DFT results

We ran r2SCAN + transition-state theory on an interstitial H2 molecule in amorphous InGaZnO4 of low density (5.53 g/cm³) (mean over sites beside voids) (remark: a learned potential made the glass; not checked against measurements) and found that its lg of the lowest-barrier H<sub>2</sub> hop rate in s⁻¹ at 100 °C and charge 0 is 3.8, its lg of the lowest-barrier H<sub>2</sub> hop rate in s⁻¹ at 250 °C and charge 0 is 6.1 and its lg of the lowest-barrier H<sub>2</sub> hop rate in s⁻¹ at 400 °C and charge 0 is 7.4.